[HSE06+D3(BJ)] PtCl3I in C2/m, #12, under biaxial strain of +2.4% in the (001) plane: calculated energy gap = 1.15 eV
[HISS+SOC] MgTl2ZnF6 in Fm-3m: average volume per atom = 13.9 Å³/atom